Relaxed structures from a DFT study of these cases:
- an O vacancy with added 2 H near the interface of amorphous Al2O3 on amorphous SiO2
- an O vacancy near the interface of amorphous Al2O3 on amorphous SiO2

They can include metastable forms and reference structures, such as a clean host or a free molecule. Learned potentials proposed many of the starting structures, and made any amorphous part.

A periodic cell (Al52H2O147Si35, charge +2), relaxed in r2SCAN:
236
Lattice="11 0 0 0 11 0 0 0 24.3453" pbc="T T T"
Al 2.401 8.38 0.002
Al 5.379 0.999 0.094
Al 2.528 2.906 0.116
O 2.9 6.335 0.159
Si 7.142 7.389 0.209
O 4.204 8.701 0.32
O 1.078 1.951 0.356
Si 8.932 5.136 0.395
O 4.102 2.16 0.488
Al 6.038 4.783 0.564
O 2.369 10.27 0.575
Al 0.876 0.213 0.714
Al 10.553 2.8 0.827
O 9.477 1.528 1.151
O 7.694 4.33 1.153
O 6.094 6.516 1.155
Al 9.866 7.742 1.171
O 8.107 8.282 1.211
O 9.565 6.02 1.645
Al 3.839 10.012 1.559
O 5.141 0.194 1.709
O 1.881 7.972 1.666
O 2.667 3.693 1.765
Al 2.408 6.293 1.887
O 5.47 4.096 2.077
Al 4.203 2.93 2.159
O 10.94 3.523 2.406
Al 8.516 1.235 2.51
O 10.519 8.532 2.537
O 0.617 10.877 2.472
O 7.5 10.813 2.737
Al 7.426 9.07 2.78
Al 1.263 9.205 2.797
Al 5.469 6.759 2.873
O 5.818 8.446 2.937
Al 7.154 4.083 2.979
Al 10.362 5.133 2.972
O 1.238 5.516 2.963
O 7.109 2.25 3.082
O 3.729 6.4 3.126
O 3.071 9.892 3.139
Al 5.947 0.845 3.214
Al 1.552 3.66 3.188
O 4.429 1.985 3.635
O 8.771 4.313 3.764
Al 0.317 0.877 3.888
O 9.581 1.312 3.939
O 1.677 1.977 3.903
O 6.408 5.615 3.935
O 8.39 8.373 4.062
O 10.167 6.278 4.287
Al 10.204 8.017 4.263
O 0.967 8.61 4.449
O 2.794 4.04 4.473
Al 3.866 10.316 4.631
O 5.556 10.832 4.644
Al 3.055 5.749 4.69
Al 3.168 2.327 4.992
Al 9.357 2.345 5.349
Al 9.172 5.215 5.314
O 10.861 3.237 5.403
O 0.244 10.889 5.429
O 3.019 0.548 5.632
O 3.578 8.825 5.567
Al 6.22 5.959 5.736
O 4.388 5.777 5.824
Al 7.907 8.238 5.778
O 1.905 6.58 5.882
Al 1.896 8.329 5.862
O 8.076 6.395 6.081
O 6.143 7.745 6.136
O 9.846 8.376 6.14
O 7.969 10.051 6.078
Al 6.524 0.075 6.152
O 8.567 3.705 6.274
O 6.659 1.743 6.431
Al 9.699 10.383 6.384
Al 1.588 0.096 6.545
O 9.486 1.199 6.712
O 10.457 5.519 6.689
Al 4.772 8.585 6.821
O 3.476 3.002 6.859
Al 10.697 3.805 7.027
O 6.074 4.607 6.988
Al 7.118 3.207 7.154
O 5.607 10.078 7.226
Al 4.272 4.644 7.288
O 1.677 9.456 7.306
Al 1.407 5.866 7.438
Al 9.673 6.882 7.542
O 1.169 1.323 7.722
O 1.279 4.133 7.702
Al 2.222 2.729 8.149
O 3.103 5.882 8.146
O 10.008 10.396 8.193
Al 10.407 1.201 8.317
O 0.341 6.988 8.44
O 8.539 8.05 8.372
O 10.07 2.981 8.506
O 4.029 8.763 8.451
O 8.807 5.654 8.734
Al 2.451 9.31 8.948
O 7.349 3.272 8.957
Al 5.661 9.695 8.97
Al 8.737 9.62 9.092
O 4.455 4.144 9.189
O 7.274 10.504 9.319
Al 8.949 4.018 9.376
Al 7.618 6.83 9.389
O 6.189 8.058 9.629
O 5.007 0.218 9.716
Al 3.385 5.424 9.847
O 1.991 2.64 9.93
Al 6.024 3.952 9.949
O 2.406 10.74 9.982
O 10.811 0.828 10.191
Al 0.687 6.867 10.159
O 2.035 8.053 10.237
O 1.622 5.359 10.323
O 6.491 5.611 10.295
Al 6.607 0.763 10.516
Al 1.574 1.131 10.802
O 9.383 9.672 10.873
O 8.29 1.139 10.983
O 9.553 4.167 10.99
O 4.133 6.645 10.982
O 8.126 7.331 11.003
Al 4.016 10.785 11.111
Si 9.627 0.328 11.231
O 6.018 2.637 11.193
Al 5.967 7.149 11.187
Al 1.538 3.836 11.324
O 10.659 7.414 11.428
Si 3.099 7.827 11.515
Si 9.272 8.147 11.733
O 3.937 9.141 11.669
O 5.761 0.032 11.947
O 3.182 4.043 11.919
O 2.969 0.807 12.135
O 0.841 2.333 12.146
Si 9.034 4.275 12.507
O 10.204 0.47 12.722
O 7.448 4.212 12.671
Si 6.363 3.038 12.785
O 0.865 5.002 12.758
H 10.938 5.323 12.774
O 2.289 7.284 12.79
O 6.204 7.755 12.796
H 9.471 5.559 13.094
O 8.779 8.436 13.228
Si 10.73 1.912 13.315
O 9.632 3.064 13.373
Si 6.067 0.261 13.528
Si 3.575 3.885 13.48
O 6.822 1.71 13.583
O 5.171 3.787 13.553
Si 1.749 6.074 13.725
Si 3.16 0.952 13.784
Si 7.224 8.45 13.834
O 2.975 2.522 14.128
O 6.921 10.044 14.089
O 4.613 0.409 14.212
O 2.964 5.172 14.282
O 2.067 0.045 14.529
O 0.635 6.597 14.726
O 0.155 1.692 14.83
O 7.203 7.744 15.269
Si 1.015 0.588 15.654
Si 10.964 6.58 16.221
O 0.118 10.408 16.226
O 9.801 5.458 16.366
O 10.291 8.017 16.5
O 1.817 1.31 16.818
Si 6.926 7.834 16.868
O 1.181 6.276 17.209
O 5.428 7.306 17.166
O 7.139 9.404 17.326
Si 10.654 9.343 17.356
O 8.196 1.149 17.631
O 1.728 3.749 17.631
O 7.807 6.682 17.58
Si 8.87 5.482 17.724
O 8.247 3.972 17.904
O 3.246 8.338 17.89
Si 1.87 2.232 18.131
Si 7.975 10.572 18.149
Si 1.907 5.244 18.212
O 3.462 5.696 18.195
Si 4.261 7.119 18.244
O 9.447 9.936 18.219
O 0.757 8.953 18.439
Si 8.035 2.501 18.592
O 3.3 2.01 18.854
O 9.823 6.012 18.924
Si 2.252 8.989 18.982
O 0.74 1.741 19.206
O 6.536 2.288 19.205
O 2.641 10.513 19.237
O 7.261 10.771 19.595
O 1.184 5.255 19.668
O 4.771 7.248 19.794
Si 3.329 0.789 19.924
O 9.057 2.432 19.869
Si 6.326 0.981 20.166
Si 10.73 5.73 20.241
O 4.83 0.425 20.25
O 2.389 8.089 20.319
Si 0.79 1.376 20.808
Si 3.725 7.498 21.019
O 9.799 4.7 21.057
O 10.968 0.067 21.248
O 2.375 1.209 21.187
Si 9.599 3.139 21.239
O 0.014 6.867 21.314
O 0.071 2.568 21.621
O 6.62 1.41 21.668
O 3.434 6.176 21.887
O 4.337 8.62 22.007
O 9.887 8.955 22.137
O 8.569 2.884 22.458
Si 10.094 10.503 22.51
Si 0.012 7.862 22.572
O 8.679 0.256 22.689
Si 7.729 1.547 22.818
O 1.516 8.36 22.893
O 2.509 4.063 23.225
Si 3.463 5.348 23.269
Si 5.078 9.139 23.31
O 5.158 10.711 23.345
O 6.484 8.341 23.476
O 4.984 4.878 23.596
O 8.015 6.19 23.859
O 10.823 10.512 23.937
O 10.504 7.295 24.008
O 6.909 1.742 24.2
O 10.059 4.173 24.216

A periodic cell (Al52H2O147Si35, charge +2), relaxed in r2SCAN:
236
Lattice="11 0 0 0 11 0 0 0 24.3453" pbc="T T T"
Al 2.401 8.38 0.002
Al 5.378 1 0.093
Al 2.527 2.907 0.116
O 2.9 6.336 0.159
Si 7.142 7.39 0.209
O 4.204 8.702 0.318
O 1.077 1.952 0.355
Si 8.932 5.137 0.395
O 4.101 2.161 0.487
Al 6.038 4.784 0.563
O 2.368 10.271 0.574
Al 0.876 0.213 0.713
Al 10.552 2.801 0.826
O 9.476 1.529 1.15
O 7.694 4.33 1.152
O 6.094 6.517 1.155
Al 9.865 7.743 1.171
O 8.106 8.283 1.211
O 9.565 6.021 1.645
Al 3.839 10.014 1.558
O 5.141 0.195 1.708
O 1.881 7.973 1.666
O 2.667 3.694 1.764
Al 2.408 6.293 1.887
O 5.47 4.097 2.076
Al 4.202 2.931 2.158
O 10.94 3.524 2.406
Al 8.516 1.236 2.51
O 10.519 8.533 2.537
O 0.617 10.878 2.471
O 7.5 10.813 2.737
Al 7.425 9.071 2.78
Al 1.263 9.205 2.797
Al 5.469 6.76 2.873
O 5.818 8.447 2.937
Al 7.154 4.084 2.978
Al 10.361 5.133 2.972
O 1.237 5.517 2.962
O 7.108 2.25 3.081
O 3.729 6.4 3.126
O 3.071 9.893 3.138
Al 5.946 0.845 3.214
Al 1.552 3.66 3.188
O 4.428 1.986 3.635
O 8.771 4.314 3.764
Al 0.317 0.878 3.888
O 9.581 1.312 3.938
O 1.677 1.978 3.902
O 6.407 5.615 3.935
O 8.39 8.373 4.061
O 10.167 6.279 4.286
Al 10.204 8.018 4.263
O 0.967 8.61 4.449
O 2.794 4.041 4.473
Al 3.866 10.317 4.63
O 5.556 10.833 4.643
Al 3.055 5.75 4.69
Al 3.168 2.328 4.991
Al 9.357 2.346 5.349
Al 9.172 5.216 5.314
O 10.861 3.239 5.402
O 0.244 10.889 5.428
O 3.019 0.549 5.632
O 3.578 8.826 5.567
Al 6.22 5.96 5.736
O 4.388 5.777 5.824
Al 7.907 8.239 5.778
O 1.905 6.58 5.882
Al 1.896 8.329 5.862
O 8.076 6.396 6.08
O 6.143 7.746 6.135
O 9.846 8.377 6.139
O 7.969 10.052 6.077
Al 6.524 0.076 6.152
O 8.569 3.706 6.275
O 6.661 1.744 6.429
Al 9.699 10.383 6.383
Al 1.588 0.096 6.544
O 9.486 1.199 6.711
O 10.458 5.519 6.689
Al 4.772 8.586 6.821
O 3.476 3.002 6.859
Al 10.695 3.805 7.027
O 6.074 4.607 6.987
Al 7.118 3.208 7.154
O 5.607 10.079 7.226
Al 4.272 4.644 7.288
O 1.677 9.457 7.305
Al 1.406 5.866 7.438
Al 9.673 6.882 7.543
O 1.169 1.323 7.721
O 1.277 4.133 7.701
Al 2.221 2.729 8.148
O 3.102 5.881 8.146
O 10.008 10.397 8.193
Al 10.407 1.201 8.317
O 0.34 6.988 8.441
O 8.539 8.05 8.372
O 4.029 8.763 8.45
O 10.069 2.981 8.506
O 8.807 5.654 8.734
Al 2.451 9.31 8.948
O 7.348 3.272 8.957
Al 5.661 9.696 8.97
Al 8.737 9.62 9.092
O 4.456 4.145 9.189
O 7.275 10.504 9.319
Al 8.948 4.018 9.376
Al 7.618 6.83 9.39
O 6.189 8.058 9.629
O 5.007 0.218 9.716
Al 3.385 5.423 9.848
O 1.992 2.64 9.93
Al 6.024 3.952 9.95
O 2.406 10.74 9.982
O 10.812 0.828 10.19
Al 0.687 6.867 10.159
O 2.036 8.053 10.237
O 1.622 5.359 10.323
O 6.491 5.611 10.295
Al 6.607 0.763 10.516
Al 1.575 1.131 10.802
O 9.384 9.672 10.873
O 8.29 1.139 10.984
O 9.551 4.166 10.991
O 4.133 6.645 10.982
O 8.126 7.331 11.003
Al 4.016 10.784 11.11
Si 9.627 0.328 11.231
O 6.018 2.637 11.194
Al 5.966 7.149 11.187
Al 1.538 3.836 11.324
O 10.66 7.415 11.429
Si 3.099 7.827 11.514
Si 9.272 8.148 11.733
O 3.937 9.141 11.669
O 5.761 0.032 11.947
O 3.182 4.044 11.918
O 2.969 0.808 12.134
O 0.841 2.333 12.146
Si 9.033 4.275 12.508
O 10.205 0.469 12.722
O 7.448 4.213 12.674
Si 6.363 3.038 12.786
O 0.866 5 12.759
H 10.938 5.32 12.777
O 2.289 7.283 12.79
O 6.204 7.755 12.796
H 9.473 5.558 13.094
O 8.779 8.437 13.228
Si 10.731 1.911 13.314
O 9.631 3.063 13.372
Si 6.067 0.262 13.528
Si 3.574 3.885 13.48
O 6.822 1.709 13.583
O 5.17 3.786 13.554
Si 1.75 6.073 13.725
Si 3.16 0.952 13.783
Si 7.224 8.45 13.834
O 2.974 2.522 14.127
O 6.92 10.044 14.089
O 4.613 0.41 14.212
O 2.965 5.172 14.282
O 2.066 0.044 14.526
O 0.635 6.597 14.726
O 0.155 1.692 14.83
O 7.203 7.744 15.269
Si 1.016 0.588 15.653
Si 10.964 6.58 16.22
O 0.118 10.41 16.227
O 9.8 5.46 16.365
O 10.293 8.018 16.499
O 1.821 1.31 16.815
Si 6.924 7.834 16.868
O 1.18 6.276 17.21
O 5.427 7.304 17.165
O 7.135 9.405 17.326
Si 10.653 9.344 17.356
O 8.195 1.15 17.629
O 1.724 3.748 17.631
O 7.807 6.684 17.581
Si 8.869 5.483 17.724
O 8.246 3.973 17.903
O 3.241 8.332 17.887
Si 1.869 2.23 18.129
Si 7.973 10.573 18.147
Si 1.906 5.243 18.211
O 3.461 5.692 18.194
Si 4.259 7.115 18.242
O 9.444 9.936 18.217
O 0.755 8.956 18.442
Si 8.034 2.502 18.59
O 3.298 2.012 18.854
O 9.822 6.012 18.924
Si 2.252 8.988 18.98
O 0.739 1.735 19.201
O 6.535 2.29 19.204
O 2.648 10.512 19.229
O 7.26 10.772 19.594
O 1.183 5.254 19.668
O 4.77 7.247 19.792
Si 3.329 0.788 19.922
O 9.057 2.433 19.867
Si 6.326 0.984 20.166
Si 10.729 5.73 20.241
O 4.829 0.428 20.253
O 2.389 8.091 20.318
Si 0.788 1.374 20.804
Si 3.725 7.499 21.018
O 9.796 4.701 21.057
O 10.959 0.069 21.246
O 2.371 1.202 21.184
Si 9.6 3.139 21.237
O 0.015 6.866 21.315
O 0.074 2.57 21.614
O 6.622 1.413 21.667
O 3.433 6.178 21.887
O 4.339 8.621 22.005
O 9.887 8.954 22.137
O 8.575 2.88 22.458
Si 10.091 10.502 22.51
Si 0.012 7.862 22.572
O 8.674 0.251 22.692
Si 7.729 1.547 22.818
O 1.516 8.361 22.892
O 2.509 4.064 23.225
Si 3.463 5.35 23.269
Si 5.078 9.14 23.309
O 5.159 10.712 23.344
O 6.484 8.342 23.476
O 4.984 4.879 23.595
O 8.015 6.191 23.859
O 10.823 10.514 23.935
O 10.505 7.295 24.009
O 6.908 1.744 24.199
O 10.059 4.174 24.216

A periodic cell (Al52H2O147Si35, charge +1, net moment 1 μB), relaxed in r2SCAN:
236
Lattice="11 0 0 0 11 0 0 0 24.3453" pbc="T T T"
Al 2.384 8.376 0.028
Al 5.354 0.986 0.121
Al 2.501 2.902 0.127
O 2.87 6.325 0.17
Si 7.128 7.395 0.239
O 4.191 8.678 0.337
O 1.055 1.938 0.379
Si 8.906 5.131 0.407
O 4.07 2.144 0.506
Al 6.004 4.792 0.568
O 2.38 10.265 0.599
Al 0.886 0.195 0.756
Al 10.52 2.788 0.845
O 7.656 4.33 1.14
O 9.445 1.517 1.187
O 6.066 6.521 1.167
Al 9.855 7.743 1.212
O 8.092 8.284 1.247
O 9.564 6.018 1.639
Al 3.837 9.981 1.597
O 5.136 0.169 1.731
O 1.849 7.957 1.678
O 2.636 3.705 1.762
Al 2.38 6.274 1.911
O 5.439 4.088 2.066
Al 4.168 2.933 2.172
O 10.917 3.535 2.399
O 0.618 10.825 2.506
Al 8.502 1.242 2.567
O 10.509 8.496 2.6
Al 7.411 9.068 2.82
O 7.49 10.811 2.787
Al 5.425 6.749 2.898
Al 1.253 9.149 2.863
Al 7.127 4.085 2.987
Al 10.316 5.132 3.001
O 1.201 5.524 2.992
O 5.804 8.434 2.96
O 7.081 2.247 3.106
Al 1.512 3.655 3.193
O 3.681 6.409 3.162
O 3.069 9.818 3.173
Al 5.92 0.834 3.256
O 4.41 1.967 3.626
O 8.749 4.367 3.691
Al 0.312 0.831 3.918
O 1.643 1.962 3.896
O 6.355 5.591 3.925
O 9.595 1.321 3.972
O 8.385 8.38 4.099
O 10.151 6.246 4.346
Al 10.186 7.973 4.329
O 2.754 4.034 4.44
O 0.962 8.528 4.52
Al 2.98 5.736 4.744
Al 3.855 10.238 4.676
O 5.538 10.792 4.681
Al 3.152 2.305 4.978
Al 9.099 5.166 5.346
Al 9.399 2.338 5.408
O 10.857 3.296 5.396
O 0.236 10.855 5.47
O 2.995 0.498 5.595
O 3.538 8.781 5.65
Al 6.181 5.922 5.741
O 4.361 5.702 5.798
Al 7.85 8.185 5.788
O 7.972 6.366 6.021
Al 1.849 8.3 5.978
O 8.351 3.609 6.058
O 1.949 6.562 6.139
O 6.073 7.709 6.166
O 9.814 8.321 6.231
O 7.954 9.996 6.152
Al 6.478 10.986 6.224
Al 9.683 10.369 6.461
Al 1.598 0.121 6.576
O 6.521 1.623 6.608
O 9.486 1.178 6.733
O 3.514 2.928 6.685
O 10.257 5.455 6.75
Al 4.708 8.497 6.923
Al 10.993 3.92 6.992
O 6.055 4.574 7.004
Al 7.054 3.139 7.111
Al 4.289 4.548 7.233
O 5.603 9.959 7.301
O 1.663 9.49 7.369
Al 9.787 6.901 7.627
O 1.263 1.415 7.708
O 1.548 4.22 7.677
Al 1.812 5.939 7.87
Al 2.506 2.785 8.239
Al 10.501 1.294 8.294
O 10.128 3.07 8.312
O 3.533 5.894 8.322
O 10.076 10.464 8.255
O 0.416 6.957 8.487
O 3.983 8.742 8.575
O 8.783 8.083 8.659
O 8.681 5.663 8.78
O 7.32 3.263 8.917
O 4.208 3.626 8.973
Al 2.401 9.379 9.026
Al 5.672 9.591 9.043
Al 8.954 3.987 9.247
Al 8.877 9.704 9.256
O 7.288 10.368 9.427
Al 7.73 6.942 9.496
O 5.014 0.142 9.71
O 6.23 7.91 9.699
Al 5.802 3.669 9.789
O 1.892 2.717 9.931
O 2.389 10.856 9.988
Al 3.694 5.337 10.103
O 1.732 5.454 10.12
O 10.81 1.017 10.196
Al 0.637 6.863 10.264
O 1.843 8.213 10.323
O 5.591 5.298 10.381
Al 6.591 0.706 10.505
Al 1.578 1.249 10.838
O 9.806 3.934 10.776
O 8.237 1.291 10.855
O 9.471 9.948 10.984
O 5.905 2.473 11.106
O 3.962 6.855 11.141
Al 3.989 10.845 11.111
Si 9.611 0.614 11.24
Al 1.479 3.971 11.233
O 7.743 6.622 11.236
Al 5.812 6.956 11.261
O 10.29 7.193 11.29
Si 2.904 7.992 11.622
O 3.27 4.167 11.668
H 9.092 9.41 11.77
O 3.689 9.322 11.854
O 5.765 10.989 11.948
O 3.048 0.993 12.078
O 0.917 2.401 12.21
Si 9.216 4.342 12.226
O 7.615 4.05 12.266
Si 9.02 6.941 12.262
O 0.82 5.035 12.509
Si 6.414 3.057 12.596
O 10.047 0.799 12.767
O 1.96 7.425 12.783
O 5.992 7.81 12.796
O 8.531 8.445 12.873
O 5.284 3.983 13.294
Si 3.668 4.07 13.261
Si 10.763 2.152 13.364
O 9.78 3.416 13.42
Si 6.052 0.327 13.507
O 6.806 1.777 13.511
Si 1.568 6.019 13.531
H 9.076 6.292 13.61
Si 3.203 1.139 13.716
Si 7.082 8.514 13.74
O 3.117 2.727 13.998
O 2.98 5.328 14.017
O 6.9 10.106 14.09
O 4.612 0.523 14.204
O 2.063 0.274 14.442
O 0.555 6.421 14.697
O 0.124 1.844 14.891
O 7.171 7.799 15.187
Si 1.016 0.698 15.615
O 0.178 10.438 16.122
Si 10.947 6.559 16.179
O 9.772 5.466 16.417
O 10.323 8.039 16.401
O 1.811 1.341 16.832
Si 6.899 7.891 16.793
O 5.408 7.361 17.144
O 1.151 6.316 17.206
Si 10.677 9.376 17.244
O 7.114 9.464 17.245
O 7.788 6.759 17.528
O 8.169 1.216 17.592
O 1.74 3.786 17.64
Si 8.828 5.547 17.747
O 3.245 8.406 17.895
O 8.187 4.043 17.954
Si 1.875 2.268 18.138
O 9.449 9.994 18.067
Si 7.971 10.619 18.062
Si 1.882 5.291 18.203
O 3.435 5.756 18.19
Si 4.247 7.173 18.233
O 0.741 9.002 18.379
Si 8.009 2.544 18.589
O 3.308 2.03 18.852
O 9.755 6.102 18.96
Si 2.219 9.027 18.975
O 0.749 1.792 19.225
O 6.521 2.3 19.218
O 2.586 10.548 19.28
O 7.273 10.777 19.525
O 1.135 5.294 19.65
O 9.052 2.443 19.847
O 4.745 7.28 19.791
Si 3.326 0.814 19.929
Si 6.329 0.959 20.137
O 4.827 0.407 20.21
Si 10.689 5.766 20.246
O 2.357 8.108 20.305
Si 0.803 1.423 20.826
O 9.759 4.714 21.036
Si 3.69 7.511 21.017
O 2.394 1.274 21.199
Si 9.571 3.153 21.227
O 0.007 0.101 21.277
O 10.996 6.86 21.357
O 6.627 1.331 21.65
O 0.045 2.599 21.629
O 3.394 6.184 21.883
O 4.322 8.613 22.018
O 9.911 8.988 22.122
O 8.516 2.895 22.422
Si 10.122 10.528 22.529
Si 0.011 7.885 22.592
O 8.712 0.286 22.709
Si 7.712 1.541 22.81
O 1.524 8.363 22.901
O 2.495 4.055 23.227
Si 3.434 5.353 23.27
Si 5.056 9.131 23.328
O 5.123 10.704 23.362
O 6.473 8.352 23.502
O 4.962 4.896 23.587
O 8.008 6.21 23.876
O 10.493 7.355 24.034
O 10.838 10.511 23.961
O 6.875 1.736 24.178
O 10.015 4.151 24.215

A periodic cell (Al52H2O147Si35, charge +1, net moment 1 μB), relaxed in r2SCAN:
236
Lattice="11 0 0 0 11 0 0 0 24.3453" pbc="T T T"
Al 2.387 8.389 0.027
Al 5.354 0.994 0.121
Al 2.506 2.905 0.129
O 2.876 6.336 0.184
Si 7.125 7.408 0.232
O 1.054 1.947 0.361
Si 8.904 5.147 0.399
O 4.192 8.693 0.35
O 4.08 2.158 0.504
Al 6.007 4.808 0.573
O 2.374 10.28 0.585
Al 0.875 0.208 0.737
Al 10.525 2.803 0.831
O 7.659 4.34 1.137
O 9.454 1.529 1.17
O 6.072 6.536 1.171
Al 9.849 7.755 1.206
O 8.089 8.301 1.235
O 9.546 6.032 1.64
Al 3.83 10.006 1.589
O 5.136 0.184 1.73
O 1.863 7.982 1.683
O 2.646 3.711 1.757
Al 2.389 6.303 1.918
O 5.445 4.11 2.076
Al 4.178 2.95 2.169
O 10.925 3.537 2.393
Al 8.508 1.256 2.547
O 0.617 10.859 2.49
O 10.511 8.527 2.579
Al 7.411 9.086 2.81
Al 1.256 9.186 2.848
O 7.493 10.829 2.768
Al 5.444 6.764 2.904
Al 7.14 4.099 2.985
Al 10.328 5.143 2.979
O 1.198 5.534 2.959
O 5.807 8.452 2.964
O 7.091 2.263 3.096
Al 5.929 0.856 3.242
Al 1.527 3.679 3.182
O 3.698 6.424 3.168
O 3.067 9.865 3.165
O 4.422 1.989 3.625
O 8.769 4.359 3.693
Al 0.322 0.877 3.895
O 1.664 1.99 3.882
O 6.382 5.608 3.936
O 9.594 1.338 3.958
O 8.385 8.4 4.086
O 10.153 6.268 4.313
Al 10.194 7.996 4.304
O 2.771 4.06 4.432
O 0.97 8.554 4.492
Al 3.868 10.279 4.663
O 5.553 10.833 4.674
Al 3.037 5.749 4.751
Al 3.163 2.333 4.977
Al 9.126 5.186 5.328
Al 9.399 2.373 5.382
O 10.882 3.28 5.418
O 0.251 10.898 5.438
O 3.006 0.528 5.594
O 3.554 8.799 5.605
O 4.403 5.705 5.822
Al 6.221 5.935 5.758
Al 7.883 8.22 5.789
Al 1.865 8.328 5.941
O 8.019 6.394 6.034
O 8.378 3.647 6.07
O 1.984 6.585 6.089
O 7.969 10.04 6.139
Al 6.49 0.039 6.218
O 6.107 7.724 6.166
O 9.844 8.351 6.168
Al 9.705 10.43 6.393
Al 1.601 0.146 6.563
O 6.554 1.668 6.641
O 9.495 1.235 6.726
O 3.525 2.955 6.691
O 10.31 5.459 6.704
Al 4.72 8.518 6.877
Al 10.961 3.899 7.026
O 6.1 4.605 7.053
Al 7.117 3.173 7.168
Al 4.329 4.545 7.263
O 1.665 9.505 7.335
O 5.581 9.999 7.252
Al 9.785 6.891 7.557
O 1.263 1.434 7.7
O 1.527 4.215 7.687
Al 1.809 5.934 7.775
Al 2.506 2.794 8.242
O 10.094 10.469 8.167
Al 10.504 1.308 8.301
O 3.496 5.854 8.333
O 10.127 3.098 8.415
O 0.432 6.945 8.44
O 8.692 8.092 8.456
O 3.97 8.75 8.51
O 8.71 5.68 8.73
O 7.369 3.284 8.98
O 4.236 3.606 8.997
Al 2.402 9.369 8.994
Al 5.648 9.62 8.987
Al 8.829 9.704 9.067
Al 7.652 6.955 9.311
O 7.277 10.396 9.334
Al 8.981 4.055 9.379
O 6.165 7.917 9.581
O 5.021 0.126 9.732
Al 5.827 3.642 9.836
O 1.909 2.7 9.935
O 2.413 10.819 9.986
Al 3.676 5.292 10.118
O 10.839 0.962 10.154
O 1.708 5.418 10.204
Al 0.665 6.843 10.205
O 1.854 8.196 10.291
O 5.594 5.282 10.382
Al 6.633 0.653 10.538
Al 1.615 1.209 10.821
O 9.511 9.766 10.755
O 8.315 1.077 10.966
O 9.726 4.223 10.957
O 7.729 6.737 11.048
O 5.999 2.432 11.136
O 3.961 6.835 11.103
H 10.019 8.956 11.079
Al 4.016 10.781 11.138
Si 9.711 0.379 11.203
Al 5.811 6.96 11.187
O 10.299 7.391 11.156
Al 1.473 3.92 11.282
Si 2.889 7.941 11.611
O 3.268 4.12 11.706
O 3.657 9.272 11.893
O 5.789 10.905 11.947
O 3.096 0.941 12.095
Si 9.016 6.884 12.058
O 0.944 2.303 12.184
O 7.572 4.11 12.411
Si 9.202 4.268 12.525
O 0.782 4.899 12.612
O 10.358 0.378 12.67
Si 6.448 3.004 12.661
O 1.924 7.306 12.723
O 6.01 7.747 12.749
O 9.582 2.834 13.18
O 8.596 7.998 13.163
Si 10.806 1.847 13.284
Si 3.655 3.987 13.303
O 5.262 3.861 13.35
Si 6.121 0.219 13.504
O 6.85 1.685 13.52
Si 1.554 5.938 13.562
Si 3.262 1.051 13.737
H 9.473 5.139 13.699
Si 7.09 8.345 13.777
O 3.106 2.636 14.032
O 6.995 9.978 14.022
O 2.97 5.256 14.054
O 4.681 0.436 14.21
O 2.147 0.161 14.478
O 0.557 6.409 14.72
O 0.148 1.678 14.834
O 7.005 7.709 15.25
Si 1.071 0.599 15.616
Si 10.93 6.525 16.199
O 0.243 10.351 16.16
O 9.748 5.438 16.432
O 10.297 7.995 16.439
O 1.826 1.315 16.817
Si 6.836 7.848 16.851
O 1.128 6.273 17.233
O 5.361 7.307 17.221
Si 10.659 9.332 17.275
O 7.07 9.427 17.277
O 8.125 1.192 17.597
O 1.706 3.746 17.648
O 7.762 6.733 17.568
Si 8.803 5.522 17.764
O 3.171 8.336 17.916
O 8.16 4.019 17.963
O 9.418 9.986 18.048
Si 1.862 2.227 18.131
Si 7.935 10.595 18.07
Si 1.847 5.242 18.231
O 3.4 5.699 18.255
Si 4.189 7.125 18.285
O 0.68 8.962 18.453
Si 7.98 2.52 18.595
O 3.291 2.003 18.86
O 9.735 6.072 18.976
Si 2.176 8.994 19
O 0.731 1.733 19.206
O 6.495 2.281 19.233
O 2.585 10.515 19.256
O 7.256 10.759 19.543
O 1.098 5.236 19.675
O 9.031 2.42 19.849
O 4.704 7.273 19.831
Si 3.309 0.779 19.927
O 4.809 0.385 20.233
Si 6.31 0.942 20.154
Si 10.66 5.734 20.265
O 2.32 8.106 20.347
Si 0.78 1.392 20.811
O 9.716 4.696 21.057
Si 3.655 7.516 21.052
O 2.366 1.224 21.194
Si 9.561 3.128 21.225
O 10.96 0.089 21.271
O 10.988 6.827 21.372
O 0.05 2.594 21.598
O 6.614 1.329 21.663
O 3.371 6.184 21.906
O 4.29 8.623 22.043
O 9.902 8.96 22.126
O 8.539 2.847 22.442
Si 10.097 10.501 22.529
Si 0.006 7.862 22.596
O 8.673 0.23 22.722
Si 7.707 1.512 22.821
O 1.514 8.354 22.91
O 2.488 4.061 23.235
Si 3.429 5.356 23.288
Si 5.049 9.142 23.336
O 5.116 10.714 23.364
O 6.465 8.358 23.494
O 4.958 4.901 23.598
O 7.998 6.218 23.868
O 10.49 7.334 24.038
O 10.827 10.503 23.955
O 6.883 1.726 24.193
O 10.018 4.171 24.21
